Q: What does HSE06 give for alpha-zinc pyrovanadate (C2/c, no. 15) (-0.5% uniaxial deformation along [001])?
A: The computed min. direct gap is 4.357 eV, the total energy per atom referenced to zero strain is 0.135 meV/atom and the uniaxial stress (+ tensile, − compressive) is -0.634 GPa.

Q: What does HSEsol+SOC give for Cs2GeP2 (Ibam) (-3.6% biaxial strain in the (100) plane)?
A: The V/N is 31.8 Å3/atom.

Task: estimate the PBEsol+D3(BJ) result for Ba2C3 (Pnnm, no. 58).
Answer: formation energy from the elements -0.03 eV/atom

Task: estimate the MACE-MPA-0 (machine-learned potential) result for Ni2PtSc (P4/mmm, no. 123) (at a pressure of 10 GPa) (remark: without LO-TO splitting).
Answer: highest Γ-point phonon frequency 276 cm-1

Q: What does r2SCAN give for O3PdSr (P6_322, no. 182)?
A: The computed band gap is 1.95 eV.

Q: What does MACE-MPA-0+D3(BJ) (machine-learned potential) give for Ba3HfO9PbSn (P3m1, no. 156) (remark: without LO-TO splitting)?
A: The highest Γ-point phonon frequency is 734 cm-1.

Task: estimate the AM05 result for La2YHf (Pmmm).
Answer: formation energy from the elements 0.18 eV/atom

Q: What does r²SCAN+D3(BJ)-ATM give for CsInRuH6 (P312)?
A: The V/N is 14.4 Å3/atom.

Task: estimate the r2SCAN result for stannite Cu2HgSiTe4 (I-42m, no. 121) (+0.8% uniaxial deformation along [100]) (remark: without LO-TO splitting).
Answer: highest Γ-point phonon frequency 349 cm-1

Q: What does r²SCAN-L give for AgCuIn4 (P4/mmm, no. 123)?
A: The V/N is 23.0 Å3/atom.

Task: estimate the HSE06 result for FRb3Te (Pm-3m, no. 221) (+3% (001) biaxial strain, out-of-plane dimension fixed).
Answer: lowest zone-centre optic mode frequency (negative when imaginary) 39.47 cm-1

Q: What does HLE16 give for AgCd2InS4 (I-42m) (-4.5% biaxial strain in the (001) plane)?
A: The computed band gap is 2.09 eV.

Task: estimate the MACE-MPA-0 (machine-learned potential) result for Ba2Br2O2Zn (C2/m, no. 12).
Answer: Hill shear modulus 11.54 GPa, aggregate Young's modulus Y (VRH) 30.82 GPa, maximum phonon frequency at Γ (simulation cell) 669.6 cm-1, Poisson's ratio νH in the Hill approximation 0.335, vL (polycrystal) 3.100 km s⁻¹ and speed of sound (shear waves, polycrystal) 1.545 km s⁻¹

Q: What does optPBE-vdW give for AsBi3Se2Te4 (Cm, no. 8)?
A: The V/N is 33.1 Å3/atom.

Q: What does PBEsol+SOC give for B2BiFeO6 (R-3, no. 148) (remark: not the ground state)?
A: The me* is 1.85 m0.

Q: What does N12 give for Y2Pt3Zn (R-3m)?
A: The average DOS within approximately ±0.2 eV of the Fermi level is 0.486 states/eV per atom.